Calculated properties

ωB97M-V/SMD//B3LYP-D4 predicts that the hydrolysis of the Si–F bond of Si(OH)3-F in water (pure water, 3 explicit water molecules added, via the associative pathway) (remark: this method missed its lab check) has an activation free energy at 25 °C (largest rise from the reactants or any earlier minimum) of 76.1 kJ mol⁻¹ and a base-10 logarithm of the per-bond Eyring rate (s⁻¹) in neat water at 25 °C of -0.5.